[DFT-r2SCAN] Pt5Si3(010) surface (Pbam, #55): work function = 5.14 eV
[DFT-r2SCAN] Nb2CN (R-3m), (10-17) surface: work function = 3.63 eV
[DFT-r2SCAN] Fe8Sn (R-3), (10-10) surface: work function = 4.63 eV
[DFT-r2SCAN] Al3IrHf2(11-20) surface (R-3m, #166): work function = 4.24 eV
[DFT-r2SCAN] Hf5MgN6(131) surface (C2/m, #12): work function = 1.94 eV
[DFT-r2SCAN] Ag8Ba(150) surface (Cmcm, #63): work function = 3.64 eV
[DFT-r2SCAN] Ir4TiLa2Si3(112) surface (P-4m2, #115): work function = 3.86 eV
[DFT-r2SCAN] MnMgB4(211) surface (Pbam, #55): work function = 4.51 eV
[DFT-r2SCAN] ZrHfO(302) surface (P21/c, #14): work function = 3.18 eV
[DFT-r2SCAN] Au3MgBa3(20-1) surface (C2/m, #12): work function = 2.26 eV
[DFT-r2SCAN] Au5Ag5Rb2(010) surface (Pmmm, #47), alternate slab termination: work function = 2.88 eV
[r2SCAN+rVV10] SrHfSe3 (P63/mmc), (10-10) surface: work function = 4.61 eV